1. ZrNi2As2 (I4/mmm): PET-OMat-S (machine-learned potential) (remark: without LO-TO splitting) highest Γ-point phonon frequency 277 cm-1
2. NbSbTiZr (I4/mmm): SOGGA enthalpy of formation -0.4 eV per atom